First-principles data

r2SCAN+rVV10 gives a shorted capacitor of wurtzite Al0.67Sc0.33N (0001) on Pt(111) and under Zr-ended ZrN(111) (8 cation planes thick, ordered alloy with zigzag chains of the rarer cation, fcc Pt and rock-salt ZrN strained to fit the film, abrupt single-domain model, polarized toward the top interface, at the interface that the polarization points away from) (remark: not checked against measurements) a surface density of contacts between the film's Al and the electrode's Pt of 21.7 per nm², a min. contact length (film Al to electrode Pt) of 3.00 Å and a mean contact distance between the film's aluminum and the electrode's platinum atoms of 3.03 Å.